Calculated properties

- Y2Mo3O12 [Pba2], F on O's site, site 4c at 0.18 0.37 0.64: r2SCAN with HSE06 band edges transition level above valence band (+1/0) 4.16 eV, transition level below conduction band (+1/0) 0.87 eV
- GaAs, iodine on the arsenic site: HSE06 transition level above valence band (+2/+1) 1.33 eV, transition level below conduction band (+2/+1) 0.02 eV, transition level below conduction band (+1/0) 0.00 eV